DFT results

Calculations on the fcc Cu(111) / Ta-terminated CuAl2-type Ta2Si(110) junction (lower crystal first, 4:1 ratio of surface cells, max. strain 0.2%, 29° between close-packed directions of adjacent crystals) with PBEsol with spin–orbit coupling + Landauer transport (remark: the same calculation in r2SCAN missed its lab check on sharp joins of pure metals; an idealized interface; a lower structure may exist) yield a specific resistance of 4.35 fΩ m², a mean electron reflection probability (incident from the lower Cu) of 86.4 %, a mean electron reflection probability (incident from the upper Ta2Si) of 45.6 % and a Landauer conductance per area of 0.1517 ×10¹⁵ S/m².
Calculations on Se on O's site in β-Ga2O3 [C2/m] (in its lowest form at each charge) with HSE (remark: not checked against measurements) yield a relaxation volume (charge +2, Fermi level at the valence band top) of 13.7 Å³, a relaxation volume (charge +2, Fermi level at the conduction band bottom) of 28.5 Å³, a slope of the formation energy with tensile biaxial strain in the (001) plane (charge +2, Fermi level at the valence band top) of -137 meV/% and a slope of the formation energy with tensile strain under uniaxial stress along [100] (charge +2, Fermi level at the valence band top) of 20 meV/%.
With GGA-PBEsol, we obtain for a freestanding (110) thin film (t = 0.8 nm) of CoAl [Pm-3m] (slab of 4 atomic layers, ordered Cl adlayer (8.9 atoms/nm²) on the top surface, 300 K, transport along [001]) (remark: not checked against measurements; the adsorbed atoms are so close that they probably repel and overlap) a ballistic conductance per width (Fermi level shifted by -0.2 eV) of 12.5 G₀/nm, a ballistic conductance per width (Fermi level shifted by -0.1 eV) of 10.7 G₀/nm, a ballistic conductance per width (Fermi level shifted by +0.1 eV) of 7.58 G₀/nm and a ballistic conductance per width (Fermi level shifted by +0.2 eV) of 6.75 G₀/nm.
With BEEF-vdW on rev-vdW-DF2 geometries, we obtain for an ordered monolayer of the amine C18H39N (R-NH2 → RNH2*, R = octadecyl) on bare (101) surface of anatase TiO2 (grafting density 5.17 molecules/nm², 2 per simulation cell) (remark: not checked against measurements) a reaction energy per molecule (from the uncoated surface and the gas, negative if favourable) of -1.91 eV.
Calculations on Ge substituting for Si (Ge_{Si}) in quartz (SiO2) [P3_221] (spin magnetic moments of 0 and 1 μB in charge states 0 and -1, respectively) with HISS (remark: the same atoms are lower as another defect; one vibration describes it poorly; from an extrapolated curve; such values missed their lab check) yield a Huang Rhys factor (charge -1, from the geometry of charge 0) of 79.
With HSE, we obtain for silicon-doped wurtzite GaN (18.8% of the cation sites) with 6.25% compensating cation vacancies (fully relaxed, single Ga36Si9N48 SQS) (remark: the same calculation in r2SCAN+rVV10 missed its lab check) an optical permittivity perpendicular to c of 4.81 and an optical permittivity along c of 4.93.
With transition-state theory on HSE06-D3(BJ)//r²SCAN+rVV10, we obtain for the etch step (*Ge)2SiCl2 + HCl(g) → (*Ge)SiCl3 + *GeH (HCl breaking the Si-Ge back bond; once the site has reacted with 1 Cl2; Ge in place of three of the site's Si neighbours) on Cl-terminated Si(100)-(2×1), one Cl per dimer atom (lateral cell area of 1.18 nm²) (remark: r2SCAN+rVV10 missed its lab check on barriers; a lower path may exist; includes the strain of a crowded layer) a log10 of the rate of crossing the barrier in s⁻¹ (from the gas at 1 Torr, per free site, 25 °C) of -26.1, a log10 of the rate of crossing the barrier in s⁻¹ (from the gas at 1 Torr, per free site, 250 °C) of -13.9, a log10 of the rate of crossing the barrier in s⁻¹ (from the gas at 1 Torr, per free site, 600 °C) of -7.3, a log10 of the rate constant of crossing the barrier in s⁻¹ (from the adsorbed state, 25 °C) of -20.4 and a log10 of the rate constant of crossing the barrier in s⁻¹ (from the adsorbed state, 250 °C) of -7.3.
With RPBE, we obtain for the (110) surface of rhodium a work function of 4.5 eV.
With B2GP-PLYP-D3(BJ)//ωB97X-D3(BJ), we obtain for the gas-phase dissociative ionization e⁻ + AlMe2(OSiH3) → AlMe2⁺ + SiH3O + 2 e⁻ (remark: not checked against measurements) a thermochemical threshold energy at 0 K of 12.06 eV.
With rev-vdW-DF2//r²SCAN+rVV10, we obtain for SiH4-adsorbed hydroxylated α-Al2O3 (0001) surface, 15.3 bridging OH groups/nm² (undissociated, 0.73 molecules/nm²) (remark: not checked against measurements) an adsorption energy (negative if bound) of -0.28 eV.
Calculations on the reaction nPrCOOH → C4H7O2* + H* (by O-H scission; nPrCOOH = butanoic acid) on a-HfO2 (6.7 OH/nm²) (1.19 nm² periodic slab, gas held at 10 Pa) with transition-state theory on optB88-vdW//r²SCAN+rVV10 (remark: r2SCAN+rVV10 missed its lab check on sticking probabilities; no saddle was found; one patch of a glass that a learned potential made; other bonds change too; the product can fall back, so it assumes a further step that takes 1 s) yield a log10 of the net rate per site in s⁻¹, ignoring competing reactions (150 °C) of 4.1, a log10 of the net rate per site in s⁻¹, ignoring competing reactions (250 °C) of 0.8, a log10 of the net rate per site in s⁻¹, ignoring competing reactions (350 °C) of -1.6 and a log10 of the net rate per site in s⁻¹, ignoring competing reactions (450 °C) of -3.4.
With TASK on r²SCAN+rVV10 geometries, we obtain for a short-circuited Ru(0001)/Hf0.5Zr0.5O2(111)/Ru(0001) capacitor with a polar Pca2_1 film (6 cation planes thick, ordered alloy, hcp Ru strained to fit the film, abrupt single-domain model, polarization counted from cubic fluorite, with 1 O removed for each outermost cation at its top interface) (remark: not checked against measurements) a difference between the polarities in the two interfaces' mean electron barrier (polarized up minus down) of -0.23 eV.